Compound	Symmetry	Method	BeAg2SnSe4–BeAg2SnTe4 mixing energy (I-4 endmembers as reference) [meV atom⁻¹]
triclinic Ag2 Be1 Se1 Sn1 Te3	#1	SOGGA	5.995